DFT results

Task: estimate the RPBE-D3//r2SCAN+rVV10 result for H2Se adsorbed on α-cristobalite SiO2(101) with 4.9 single silanols per nm² (coverage 0.61 per nm², intact) (remark: the same calculation in r2SCAN+rVV10 missed its lab check).
Answer: adsorption energy (negative if bound) -0.38 eV

Q: What does rev-vdW-DF2 give for CH3CHCH* dissociation to CH3CHC* + H* at the (0001) surface of cobalt (remark: this method missed its lab check)?
A: The activation barrier from the adsorbed reactant is 0.25 eV.

Task: estimate the r2SCAN result for N occupying the oxygen site in a-InGaZnO4 cooled from the melt at 3 K/ps (charge state 0, N–Ga bond length 1.88 Å, N–In bond lengths 2.08 and 2.13 Å) (remark: a learned potential made the glass).
Answer: Bader charge of that N -1.12 e

Task: estimate the rev-vdW-DF2//r2SCAN+rVV10 result for the reaction SnCl4 → SnCl3* + Cl* (opening one of the surface's Si-Si bonds) on Cl/Si(100)-(2×1) at one Cl per dimer atom (1.18 nm² supercell) (remark: r2SCAN+rVV10 missed its lab check on barriers; a lower path may exist; its electronic state is in doubt).
Answer: activation barrier (from the adsorbed state) 2.05 eV and transition-state energy (relative to the separated reactants) 1.76 eV

Task: estimate the r2SCAN+rVV10 result for rutile TiO2 ((100) film at +1% biaxial strain, space group C2/m) (remark: not checked against measurements; its symmetry isn't settled).
Answer: calculated band gap 2.21 eV

Q: What does r2SCAN give for Gd-doped polar orthorhombic ZrO2 (Pca2₁) with Gd on 6.25% of cation sites and charge-compensating vacancies on 1.56% of O sites (zero pressure, single Zr30Gd2O63 SQS realization, uniform (no nucleation or domain walls) switching through the tetragonal phase) (remark: the same calculation in r2SCAN+rVV10 missed its lab check; real films switch at far lower fields)?
A: The intrinsic coercive field from the path's steepest slope (forward) is 6.1 MV/cm and the intrinsic coercive field from the path's steepest slope (backward) is 4.4 MV/cm.

Task: estimate the PBEsol + Boltzmann transport result for a fluorite CoSi2(110) slab carrying one N adatom per surface supercell (in-plane cell area 120 Å²) (remark: the same calculation in r2SCAN missed its lab check on pure metals; the bare face reconstructs in this cell).
Answer: diffuseness 1 - p of electron scattering (share of drift momentum lost, 0 if specular) 0.692, added resistivity times thickness per surface of a thick film (averaged over current directions) 11.73 μΩ cm nm, added resistivity times thickness per surface of a thick film (current along [1-10]) 12.56 μΩ cm nm, added resistivity times thickness per surface of a thick film (current along [001]) 10.91 μΩ cm nm, diffuse-scattering cross-section per defect 46.6 Å² and rise in resistivity times thickness over the clean surface's, scaled to one defect per nm² 7.91 μΩ cm nm

Q: What does r2SCAN on PBEsol geometries give for Ga substituting for Ru at the basal ⟨a⟩ edge dislocation in Ru (space group P63/mmc) (b = 1/3⟨11-20⟩, line direction ⟨1-100⟩, slip plane (0001), one defect per 9.3 Å of dislocation line) (remark: this method missed its lab check in other metals)?
A: The binding energy to the dislocation (positive if they attract) is 1.31 eV.